DFT results

rev-vdW-DF2 run on F adsorbed on free-standing single-layer 2H-WSe2 with 2% biaxial compressive strain finished: ground-state charge for electron chemical potential at midgap = -1 e
HSE06 run on Fe_Te defect in a free-standing 2H-MoTe2 monolayer finished: ground-state charge for electron chemical potential at midgap = 0.00 e, highest thermodynamically stable charge state = 1 e, stable charge state, min. = -1 e